Pb3MgSe4 (R-3m) | r²SCAN | hole effective mass m_h* harmonically averaged over directions 0.178 m0
AgAu2TlTiS4 (P-42m) | vdW-DF-cx | hole effective mass m_h* harmonically averaged over directions 0.480 m0